Calculated properties

PBEsol run on tetragonal Fe2Pt5Co (space group I4/mmm, no. 139) finished: bulk modulus = 249 GPa
PBEsol run on Lu2BiPO8 (space group C2) finished: lowest optical phonon at the zone centre (negative if imaginary) = 88.19 cm⁻¹, mean electronic relative permittivity = 4.918, long-wavelength refractive index (mean over directions) = 2.218
LDA run on monoclinic Be2Ge2PBiAs2 (space group C2, no. 5) (remark: doubtful: it includes the strain energy of another functional's geometry) finished: energy of mixing from Be2Ge2PAs3 and Be2Ge2PBi3 in the C2 structure = 17.66 meV/atom
rVV10 run on trigonal MnTiTe4 (space group P-3m1, no. 164) finished: net magnetic moment = 0.46 μB/atom